Calculated properties

According to HSE06, Si dangling bond back-bonded to two Si and one O near the Al2O3/Si(001) interface (0.6 Å into the Si from interface 2, the lower (001) face of Si against Al2O3, total charge 0, reaction: Si• + HCl → Si-Cl + H) (remark: one path at one site in one model; an end point may not be fully relaxed; not checked against measurements) has a ΔE_rxn (separated reactants → separated products) of 0.43 eV.
According to RPBE, a •Si≡Si2O dangling-bond center close to the interface in HfO2/nitrided SiO2/Si(001) (0.4 Å into the Si from interface 4, the lower (001) face of Si against SiO2, total charge 0, reaction: Si• + H2 → Si-H + H) (remark: one path at one site in one model; the same calculation in HSE06 missed its lab check) has a ΔE_rxn (separated reactants → separated products) of 1.09 eV.
At the r2SCAN+rVV10 level, a triply O-backbonded Ge dangling bond near the interface of nitrogen-incorporated GeO2 on Ge(001) (5.1 Å into the amorphous GeO2 from interface 1, total charge 0, reaction: Ge• + HCl → Ge-Cl + H) (remark: one path at one site in one model; not checked against measurements) shows a ΔE_rxn (separated reactants → separated products) of 0.55 eV.
At the r2SCAN+rVV10 level, Ge dangling bond back-bonded to two Ge and one O near the Al2O3/Ge(001) interface (0.3 Å into the Ge from interface 2, the lower (001) face of Ge against Al2O3, total charge 0, reaction: Ge• + HF → Ge-F + H) (remark: one path at one site in one model; not checked against measurements) shows a ΔE_rxn (separated reactants → separated products) of 1.58 eV.
At the r2SCAN+rVV10 level, a near-interface Si dangling bond with one Ge and two Si back-bonds under HfO2/SiO2 on Si-strained Si0.5Ge0.5(001) (0.6 Å into the Si0.5Ge0.5 from interface 4, the lower (001) face of Si0.5Ge0.5 against SiO2, total charge 0, reaction: Si• + H2 → Si-H + H) (remark: one path at one site in one model; the same calculation in HSE06 missed its lab check) shows a ΔE_rxn (separated reactants → separated products) of 1.31 eV.
According to LC-ωPBE, a Ga dangling bond back-bonded to three N atoms near the interface of SiO2 on the polar faces of Al0.25Ga0.75N (0.6 Å into the Al0.25Ga0.75N from interface 1, the metal face, (0001), of Al0.25Ga0.75N against SiO2, total charge 0, reaction: Ga• + H2 → Ga-H + H) (remark: one path at one site in one model; not checked against measurements) has a ΔE_rxn (separated reactants → separated products) of 1.01 eV.
At the HSE06 level, a dangling bond on an As atom bonded to three Ga, near the HfO2–GaAs(110) interface (1.2 Å into the GaAs from interface 2, the lower (110) face of GaAs against HfO2, total charge 0, reaction: As• + H2 → As-H + H) (remark: one path at one site in one model; the dangling bond's spin starts on another atom; not checked against measurements) shows a ΔE_rxn (separated reactants → separated products) of 1.53 eV.
At the r2SCAN+rVV10 level, an interfacial Ge dangling bond (Si₂Ge back-bonds) at SiO2 on unstrained Si0.5Ge0.5(001) (0.9 Å into the Si0.5Ge0.5 from interface 1, total charge 0, reaction: Ge• + H2 → Ge-H + H) (remark: one path at one site in one model; the same calculation in HSE06 missed its lab check) shows a ΔE_rxn (separated reactants → separated products) of 1.33 eV.
At the r2SCAN level, a Si dangling bond (backed by one Ge, one O and one Si) near the interface of HfO2/SiO2 on Si0.75Ge0.25(001) strained to Si (0.6 Å into the Si0.75Ge0.25 from interface 1, the upper (001) face of Si0.75Ge0.25 against SiO2, total charge 0, reaction: Si• + H2 → Si-H + H) (remark: one path at one site in one model; the same calculation in HSE06 missed its lab check) shows a ΔE_rxn (separated reactants → separated products) of 1.13 eV.
According to r2SCAN+rVV10, a Si dangling bond (backed by three Si) near the interface of SiO2 on Si0.75Ge0.25(001) strained to Si (0.8 Å into the Si0.75Ge0.25 from interface 2, total charge 0, reaction: Si• + HF → Si-F + H) (remark: one path at one site in one model; not checked against measurements) has a ΔE_rxn (separated reactants → separated products) of 0.27 eV.
At the LC-ωPBE level, a Si dangling bond backed by two O and one Si near the SiO2/Si(111) interface (1.4 Å into the amorphous SiO2 from interface 1, total charge 0, reaction: Si• + HF → Si-F + H) (remark: one path at one site in one model; not checked against measurements) shows a ΔE_rxn (separated reactants → separated products) of -0.76 eV.
At the RPBE level, a Ge dangling bond (backed by two Ge and one O) near the interface of HfO2 on Ge(001) (0.4 Å into the Ge from interface 2, the lower (001) face of Ge against HfO2, total charge 0, reaction: Ge• + HF → Ge-F + H) (remark: one path at one site in one model; may include a change elsewhere in the stack; not checked against measurements) shows a ΔE_rxn (separated reactants → separated products) of 2.07 eV.